Calculated properties

RPBE on r²SCAN geometries run on Ti₃SiC₂ in #194, niobium substitutional on titanium (Nb_Ti), lowest-energy inequivalent site (remark: not checked against measurements) finished: Nb impurity formation energy, referenced to bulk Nb and bulk Ti = 0.30 eV
r²SCAN+rVV10 run on H-covered Si(110), reaction GeH3SiH3(g) + H* → GeH3* + SiH4(g) (exchange with a surface group; the molecule's Ge atom gives one of its own H atoms to the leaving group, and takes the surface's) at a surface Si atom, 1.25 nm² cell (remark: not checked against measurements) finished: adsorption energy E_ads of the reactant (negative = exothermic) = -0.23 eV, reaction energy from separated reactants to separated products = -0.20 eV, ΔE_rxn from separated reactants to products still adsorbed on the surface = -0.36 eV, desorption energy of the gas-phase product = 0.16 eV
DD-r²SCAN run on ZnGaInO₄ in #10, oxygen interstitial neighboring an oxygen interstitial (Oᵢ–Oᵢ), cation-ordered structure, total magnetic moment 1 μB for q = +1 and 0 μB for q = 0 (remark: one charge is never the lowest (negative U); the pair isn't bound at some charges) finished: (+1/0) level relative to the valence band maximum = 1.23 eV, (+1/0) level's depth below the conduction band minimum = 2.85 eV
HSE06 on r²SCAN geometries run on amorphous multicomponent oxide with In, Ga and Zn cations in a mole ratio of 1:4:1, O atom (bonded to 1 In, 2 Ga and 1 Zn; 2.57 Å from the defect) at an O vacancy holding one H (charge -1; as H on metal; the missing O was bonded to 3 Ga and 1 Zn; nearest metals Ga at 1.5 Å, Ga at 1.8 Å, Zn at 2.2 Å, Ga at 2.4 Å and Zn at 3.4 Å) (remark: such values missed their lab check; a learned potential made the glass; it may ionize in a larger cell; metals trap two of the electrons, and in HSE06 such forms are almost never as stable as charge +1) finished: ¹⁷O C_Q = 3.12 MHz
PW6B95-D3(BJ)//ωB97X-D3(BJ) run on gaseous Mo(N(CH3)2)3(CH3) (remark: a ground state's spin is unsure) finished: singlet–triplet splitting E(T) − E(S) = 4.6 kJ mol⁻¹
RPBE//rev-vdW-DF2 run on NbF₅* → NbF₄* + F* on the Si-terminated NbSi₂(101̄2) surface with 6.5 CH₃/nm² preadsorbed, supercell area of 1.53 nm² (remark: the surface itself rearranges; the layer rearranges into a higher form than its reference, and a lower one may exist; may include a further rebuilding of the surface; only an estimate, as no saddle converged) finished: transition-state energy referenced to the vapour-phase reactant = 2.45 eV
PBE0-D3(BJ) on r²SCAN+rVV10 geometries run on a-SiBCN (8 at.% H, Si₂₈B₂₄N₅₄C₈H₁₀ supercell), reaction Si-N + CH3OH → Si-OCH3 + H-N of one molecule with one Si-N bond, at one 1.77 Å bond picked for a low transition state, with the attacked Si bonded to 3 N and 1 C, and the leaving N to 1 H, 1 B and 1 Si at angles of 108° and 146° to the bond (remark: barely checked against measurements; the glass is a bond-switching model; other bonds change too; this glass's gap and easiest reactions may be those of defects; probably about 0.2 eV too low, to judge by coupled cluster on molecules) finished: ΔE‡ (relative to the separated gas molecule and glass) = -0.22 eV, E_act with respect to the molecule's most favorable state next to the bond = 0.10 eV
r²SCAN-D4//ωB97X-D3(BJ) run on gas-phase dissociative ionization e⁻ + Ti(NHtBu)(OMe)3 → Ti(OMe)3 + NHtBu⁺ (rearranged) + 2 e⁻ (remark: not checked against measurements) finished: thermochemical onset at 0 K = 8.36 eV
LAK on r²SCAN geometries run on amorphous InGaO_x (In/Ga = 2/1), In atom (bonded to 5 O; to 6 O without the defect; 1.80 Å from the defect) at an O vacancy (charge +2; the missing O was bonded to 4 In; nearest metals In at 1.8 Å, In at 2.3 Å, In at 2.5 Å, In at 2.8 Å and Ga at 3.5 Å) (remark: such values missed their lab check, which had only other elements; a learned potential made the glass; includes a lasting rearrangement of the glass) finished: ¹¹⁵In NMR quadrupolar coupling parameter C_Q = 192 MHz
TASK run on regular Si atom (as a self-trapping site) near the interface of nitrided SiO2 on Si(001), at a depth of 2.8 Å in amorphous SiO₂ from interface 1, with 2 N and 2 O nearest neighbors (remark: one site in one model; shallow levels aren't counted) finished: stable charge state throughout the Si band gap = 0.00 e
r²SCAN+rVV10//rev-vdW-DF2 run on MoO₂Br₂(a) → MoO₂Br(a) + Br(a) on Si-terminated Mo₃Si(110) predosed to a coverage of 11.8 O atoms/nm², supercell area of 1.35 nm² (remark: the same calculation in rev-vdW-DF2 missed its lab check on clean surfaces' barriers; the surface itself rearranges; the layer rearranges into a higher form than its reference, and a lower one may exist; the layer has a lower arrangement that the search missed; the saddle has no imaginary mode on a rigid slab) finished: barrier height from the adsorbed reactant to the transition state = 0.43 eV
HISS run on interstitial H near the interface of Al2O3 on Ge(001), 0.7 Å into the amorphous Al2O3 from interface 1, the upper (001) face of Ge against Al2O3, bonded to 1 O at charge +1, bonded to 1 O at charge -1 (remark: one site in one model; includes a wider rearrangement of the stack; the H stays a proton, with its electrons on the stack's own atoms; its depth differs with its charge; the same calculation in HSE06 missed its lab check) finished: defect level (+1/-1) above EV of germanium = 0.58 eV
RPBE run on Mo₅Si₃ in #140, W₅Si₃-type, (110)[001] shear, other stress components relaxed finished: true stress in shear at 1.4% strain = 1.44 GPa, true stress in shear at 3.5% strain = 3.57 GPa, true stress in shear at 7% strain = 6.95 GPa, true stress in shear at 10.5% strain = 9.95 GPa, true stress in shear at 14% strain = 12.5 GPa, true stress in shear at 17.5% strain = 14.4 GPa
HSE06 run on HfZrO4 in Pc, Al on Hf's site next to C on O's site, polar orthorhombic phase, Hf and Zr in alternate (001) planes, charge 0, spin 1/2, on the O site with 2 Hf and 1 Zr at a mean 2.11 Å, about C1 symmetry, nucleus: O with 1 C at 1.47 Å, 1 Hf at 2.11 Å and 2 Zr at 2.25 to 2.78 Å, 1.47 Å from the atom with the most spin finished: isotropic hyperfine interaction with the oxygen-17 nucleus = -5.64 MHz, ¹⁷O dipolar hyperfine coupling T (A∥ = a_iso + 2T) = -10.8 MHz, ¹⁷O quadrupole coupling constant = -7.25 MHz, electric field gradient asymmetry parameter = 0.61, ∫(ρ↑ − ρ↓) dV over the atom's Voronoi cell = 0.064 electrons, local s-channel spin population (PAW-sphere projection) = 0.001 electrons
PBEsol on HSE06 geometries run on β-Ga₂O₃ in #12, carbon substitutional on oxygen neighboring a magnesium substitutional on gallium (C_O–Mg_Ga), charge +2, spin 1/2, on the O site with 3 Ga at a mean 1.91 Å and the Ga site with 6 O at a mean 2.00 Å, about C1 symmetry, nucleus: Ga with 5 O at 1.88 to 2.05 Å, 2.49 Å from the atom with the most spin (remark: the isotropic part lacks core polarization) finished: ⁶⁹Ga isotropic hyperfine coupling = 5.60 MHz, anisotropic part (A∥ − a_iso)/2 of the ⁶⁹Ga hyperfine interaction = 7.81 MHz
transition-state theory on RPBE//r²SCAN+rVV10 run on RuAl(110) with 4.0 Cl per nm² on its terrace, etch step *RuCl + *Cl → RuCl2(g) (the Ru is an adatom, and takes Cl from the terrace), 1.00 nm² cell (remark: not checked against measurements; its electronic state is in doubt; r2SCAN+rVV10's magnetism here may be an artefact; the products lie above the transition state) finished: log10 of the rate constant of the barrier-crossing step at 25 °C, with k in s⁻¹ = 2.3, log10 of the rate constant of the barrier-crossing step at 250 °C, with k in s⁻¹ = 7.1, log10 of the rate constant of the barrier-crossing step at 600 °C, with k in s⁻¹ = 9.7
harmonic transition-state theory on RPBE//rev-vdW-DF2 run on CoCl₂* dissociation to CoCl* and Cl* on the Co/Si-terminated CoSi(100) surface at a preadsorbed CH₃ coverage of 6.8 nm⁻², supercell area of 1.17 nm² (remark: the barrier may be too high, as the path starts above the reactants' lowest state; the layer rearranges into a higher form than its reference, and a lower one may exist) finished: log10 of the reactive sticking coefficient at 300 °C, neglecting site blocking by the layer = -2.3
TASK on r²SCAN geometries run on 3C polytype of SiC (F-43m) in which beryllium substitutes for 1.56% of the silicon atoms (7.6×10²⁰ dopants per cm³), periodic impurity array (q = 0), undoped r2SCAN latt. params., site sym. 3m, w/o SOC (remark: not checked against measurements; another form is close in energy, and other methods may prefer it; its carriers are neither clearly free nor bound) finished: band velocity relative to the undoped band's, corrected for the dopant array's band folding, valence band, at the level one hole per dopant would reach = 0.87, percentage of spectral weight left in the unfolded valence band at the level reached if each dopant contributed one hole = 75 %, Be orbital weight in the valence band at EF for one hole per dopant = 3.6 %, share of the band on the replaced atom before doping, valence band, at the level that one hole per dopant would reach = 0.4 %
PBE0-D3(BJ)/SMD//B3LYP-D4 run on Si-Si cleavage step of SiGe etching by aqueous HF (modeled with the SiF₃-Si(SiH₃)₂GeH₃ cluster), 3 extra explicit H2O, [etchant] = 1 M, associative pathway (remark: this method missed its lab check; in ωB97M-V/SMD it lies below a neighboring minimum, so is no barrier from that side) finished: first transition-state free energy with respect to infinitely separated reactants (silicon–fluorine bond formation and hydrogen transfer, 25 °C) = 30.5 kJ mol⁻¹
r2SCAN run on Ru in #194, ordered alloy with As substituting for 1 of 16 Ru atoms, Ru₁₅As (P6̄m2), uncharged cell, stretched in the [0001] direction with all other strains free to relax (remark: run without spin, though a magnetic state lies lower at the highest stress) finished: volume change at 1% tensile strain = 0.5 %, volume change at 2.5% tensile strain = 1.2 %, volume change at 5% tensile strain = 2.6 %, volume change at 7.5% tensile strain = 4.2 %, volume change at 8.8% tensile strain = 4.9 %, volume change at 10% tensile strain = 5.7 %
r²SCAN on r²SCAN+rVV10 geometries run on clean Ni(111), surface Ni atom (bonded to 9 Ni, and to Cl and Mo of the adsorbate; 0.1 Å above the adsorbate-free surface's top heavy atom; one of 2 alike) beside the adsorbed product of the step MoCl5 → MoCl4* + Cl*, θ = 1.20 nm⁻² (remark: the product may have lower forms) finished: Ni Bader charge (ground state) = 0.11 e, final-state Bader charge of Ni, including the core-hole charge = 0.24 e, ground-state spin moment on the nickel atom = 0.77 Bohr magnetons, Ni local magnetic moment (spin part, with core hole) = -0.03 Bohr magnetons
HSE06 ΔSCF run on SiO₂ (amorphous) on Ga₂O₃(2̄01) (β phase), O atom (bonded to 1 Si at 1.59 Å and 1 Ga at 1.81 Å with an angle of 137°; 3.1 Å from the defect's centre; 1.1 Å into the amorphous SiO2 from the interface) at interstitial H (charge -1; 1.1 Å into the β-Ga2O3 from the interface) in a stack (remark: atoms' shifts narrowly missed their lab check; one small model of the interface; includes a wider rearrangement of the stack; a lower structure may be missing) finished: change in the same atom's O 1s binding energy on introducing the defect = -2.26 eV
r2SCAN run on NbN in #225, pure shear stress on the (111) plane in the [1̄1̄2] direction (remark: in r2SCAN the structure is unstable, or nearly so, even before it's strained) finished: strain energy at 35% shear strain = 400.9 meV per atom
PBEsol run on diffusion of the interstitial H along the coincidence interface of tetragonal MoSi2(110) with Ti-terminated TiN(111), matched at 4:9 surface cells, rotated by 0.1°, TiN strained by 0.9% and 0.6% (remark: the same calculation in r2SCAN missed its lab check; an idealized interface) finished: diffusion barrier along [1̄11] = 0.99 eV, in-plane diffusion barrier ⊥ [1̄11] = 0.99 eV, lowest activation energy for migration along the boundary minus that in the bulk = 0.56 eV, migration barrier in the easiest direction minus the bulk's, plus the segregation energy = -0.69 eV
r²SCAN+rVV10 run on Zn-doped polar orthorhombic Hf₀.₅Zr₀.₅O₂ (Pca2₁) with Zn on 3.12% of cation sites and charge-compensating vacancies on 1.56% of O sites, (111) film, +2% biaxial strain, one Zr₁₆Hf₁₅ZnO₆₃ SQS, lowest-barrier unconstrained switching path found, 32 f.u. finished: transition-state cell volume normalised by the number of cation sites = 33.95 Å3, calculated E_gap (at the transition state) = 4.4 eV
HSE06-D3(BJ)//r²SCAN+rVV10 run on ScF₃(100) surface at its five-coordinated site, ligand transfer F* + GeCl4 → Cl* + GeFCl3, which hands Cl to a top Sc atom (originally bonded to 5 F), 1.62 nm² supercell (remark: not checked against measurements) finished: E_ads before reaction (negative = bound) = -0.57 eV, reaction energy from the separated reactants to the separated products = 0.22 eV, reaction energy to the adsorbed products, referenced to the separated reactants, excluding desorption = -0.47 eV, product desorption energy = 0.69 eV
rev-vdW-DF2 run on bare NiAl(110), ordered monolayer of the thiol C2H6S (R-SH → RS* + ½ H2, R = ethyl), 4.33 molecules per nm², 1 per cell (remark: not checked against measurements) finished: SAM formation energy per molecule vs the unfunctionalized surface and gas-phase precursor (negative if exothermic) = -1.23 eV, grafting energy per unit area from the vapour onto the ungrafted surface (negative = favourable) = -5.3 eV/nm², surface work function prior to functionalisation = 4.90 eV
rev-vdW-DF2 run on amorphous HfO₂ surface carrying 6.7 × 10¹⁴ OH/cm², band of the O-H stretch of OH bonded to two Hf (the lower in wavenumber of 2 such; one mode per cell) at the reacting site before the step O-H* + O-HfCl3* → (O)2HfCl2* + HCl (earlier: HfCl4 binds at O-H and loses Cl as HCl), 1.2 nm² surface cell (remark: not checked against measurements; one small patch, and a learned potential made the glass) finished: per-cell infrared absorption intensity for light polarized normal to the surface = 3.2 km/mol
PBEsol on r²SCAN geometries run on Si₂N₂O, primary O recoil, sinoite structure, axes c < b < a, PKA bonded to 2 Si, 200-atom supercell, 0 K, recoil about 3° off the line of one of its bonds, towards that neighbour, 3° from the nearest bond direction, 84° from the c axis, impact parameter 0.1 Å to the Si atom 1.6 Å ahead, single trajectory at 51.4 eV PKA energy (remark: not checked against measurements) finished: excess energy of the relaxed damaged cell over the undamaged cell = 19.78 eV
transition-state theory on HSE06-D3(BJ)//r²SCAN+rVV10 run on bare α-Al₂O₃(0001) slab, etch step Br2(g) → Br (on 1 Al) + Br (on 1 O), with the surface's O-Al formed (Br2 breaking its Br-Br bond), cell area 1.37 nm² (remark: not checked against measurements) finished: base-10 logarithm of the reaction rate in s⁻¹ per unoccupied site, starting from the gaseous reactant at 1 Torr and 600 °C = 3.7, log10 of the rate constant in s⁻¹ for passage from the adsorbed state through the TS at 25 °C = 6.2, log10 of the rate constant in s⁻¹ for passage from the adsorbed state through the TS at 250 °C = 8.9, log10 of the rate constant in s⁻¹ for passage from the adsorbed state through the TS at 600 °C = 10.3
rev-vdW-DF2//r²SCAN+rVV10 run on H₂ on the bare GaAs(110) surface, not dissociated, surface concentration 0.74E14 cm-2 (remark: the same calculation in r2SCAN+rVV10 missed its lab check) finished: energy of adsorption, negative when adsorption is favorable = -0.06 eV
optB86b-vdW run on two-layer HfSSe on SnS₂ heterostructure in the AbC CaB stacking, with S-Hf-Se sequence from the bottom in the top layer, site letters run upward, cations lowercase and anions uppercase, layers constrained to equal in-plane lattice constants (remark: not checked against measurements) finished: potential step (top vacuum minus bottom vacuum) = -90.5 mV